Simulation summary

TiAgIn (space group C2/m) by HSE12 → N(E) within ~0.2 eV of E_F 0.309 states/eV per atom, spin polarization P close to the Fermi level 16.05 %, highest spin moment of any atom 1.151 Bohr magnetons
Sc3TaNb2C6 (space group C2/m) by DFT (PBEsol) → volume 11.5 Å^3/atom
TiRuSi (space group Pnma), Nb_Ti, 1 out of 8 by r2SCAN meta-GGA → N(E) within ~0.4 eV of E_F 0.493 states/eV per atom
Sc3Au2Al4 (space group C2/m) by r2SCAN meta-GGA → N(E) within ~0.4 eV of E_F 0.529 states/eV per atom
In2BiSbO4 (space group P2/m) by r2SCAN meta-GGA → volume 16.3 Å^3/atom
Ti4Hf3C3N4 (space group I4mm), O_N (site 2 of 4), 12.5% O substitution by HISS → N(E) within ~0.4 eV of E_F 0.233 states/eV per atom
La2AgSi3 (space group P-6m2), neutral O_i, 24 atoms/cell by r2SCAN meta-GGA → N(E) within ~0.4 eV of E_F 0.446 states/eV per atom
LaHfNO2 (space group I2_12_12_1), C_N, 1 out of 6 by r2SCAN meta-GGA → cell spin magnetic moment 1 Bohr magnetons, highest spin moment of any atom 0.488 Bohr magnetons
Y3Fe4Si4 (space group I-42m), Sc_Y, 1 out of 9 by DFT (PBEsol) → N(E) within ~0.4 eV of E_F 0.855 states/eV per atom
TaNb2Mo3 (space group Pmma), (100) slab, 9.1 Å thick layer by DFT-LDA → calculated electronic band gap 0.00 eV
Mg3GeSi4N8 (space group C2), neutral Mg_Si (site 2 of 3), 32 atoms/cell by HSE06 hybrid DFT → calculated largest gap near E_F 1.649 eV, calculated gap between the highest occupied and lowest unoccupied levels 1.649 eV
Bi2Sb2Te3 (space group R-3m), neutral Sb vacancy, 28-atom cell, from the pure elements by MS0 (remark: doubtful: it includes the strain energy of another functional's geometry) → defect formation enthalpy ΔH_f 1.07 eV
Pb6Sn2S7Se (space group Pmmm), Cu_Sn, 1 out of 4 by DFT (PBEsol) → calculated gap between the highest occupied and lowest unoccupied levels 0.000 eV, calculated largest gap near E_F 0.247 eV
TaNb11 (space group Immm), (001) slab, 4.9 Å thick layer by r²SCAN+SOC (remark: doubtful: it includes the strain energy of another functional's geometry) → specific surface energy 2.34 J/m2
Mg2CdHgTe4 (space group I-4), neutral Mg_i, 32 atoms/cell by vdW-DF-cx → calculated largest gap near E_F 0.689 eV, calculated gap between the highest occupied and lowest unoccupied levels 0.689 eV
LaPdP (space group P6_3/mmc), (11-20) slab, 8.5 Å thick layer by DFT (PBEsol) → E_vac − E_VBM 3.30 eV
TiNbMo2N4 (space group P-6m2), (11-20) slab, 4.3 Å thick layer by DFT (PBEsol) → specific surface energy 2.87 J/m2
ScRh4Ga3 (space group R-3m) by HSEsol → N(E) within ~0.4 eV of E_F 0.210 states/eV per atom
Zn4S3Te (space group P-4m2), neutral Zn_Te, relative to the pure elements, supercell of 32 atoms by DFT-LDA (remark: doubtful: it includes the strain energy of another functional's geometry) → defect formation enthalpy ΔH_f 2.71 eV
Cd2Zn3S5 (space group Cm), (010) slab, 3.9 Å thick layer by SevenNet-l3i5 (machine-learned potential) → specific surface energy 0.30 J/m2
Cd4Zn4S7Se (space group P3m1), Cu_Zn (site 3 of 4), 1 out of 12 by WC (remark: doubtful: it includes the strain energy of another functional's geometry) → energy of substitution 1.99 eV
Mn4GaAl (space group Cmmm), (100) surface, 5.8 Å film by r2SCAN meta-GGA → average distance from each atom to its closest neighbor 2.447 Å, film thickness measured between the outermost atomic centers 5.410 Å, shortest nearest-neighbor distance 2.420 Å
WMo11 (space group Immm) by HSE06 hybrid DFT → N(E) within ~0.4 eV of E_F 0.445 states/eV per atom
Na3Bi3ZrS8 (space group R-3m) by WC (remark: doubtful: it includes the strain energy of another functional's geometry) → ΔH_f -0.95 eV atom⁻¹
Cd3SSe2 (space group Cc) by DFT (PBEsol) → ΔH_f -0.58 eV atom⁻¹
Rh2Pt (space group I4/mmm), (100) surface, 6.8 Å film by HSE06 hybrid DFT → calculated electronic band gap 0.00 eV
Nb2WCo9 (space group R3m), neutral Vac_Nb (site 2 of 2), 36 atoms/cell by r²SCAN+rVV10 → N(E) within ~0.4 eV of E_F 0.687 states/eV per atom, spin polarization P close to the Fermi level -52.53 %, cell spin magnetic moment 21.43 Bohr magnetons, highest spin moment of any atom 1.483 Bohr magnetons
Sr4STe3 (space group Cmmm) by MACE-MPA-0+D3(BJ) (machine-learned potential) → volume 33.8 Å^3/atom
RbNa2TaSe4 (space group I-42m), (100) slab, 11.3 Å thick layer by HSE06 hybrid DFT → average distance from each atom to its closest neighbor 2.648 Å, film thickness measured between the outermost atomic centers 10.64 Å, shortest nearest-neighbor distance 2.370 Å
L12 TiAl3 (space group Pm-3m), Zn substituting for Al, 1 in 24 by r2SCAN meta-GGA → N(E) within ~0.4 eV of E_F 0.498 states/eV per atom
CsBaIrH6 (space group F-43m) by HSE06 hybrid DFT → calculated min. direct gap 4.239 eV
Sr4Pd8Bi3Sb (space group Fmm2) by HSE06 hybrid DFT → N(E) within ~0.4 eV of E_F 0.359 states/eV per atom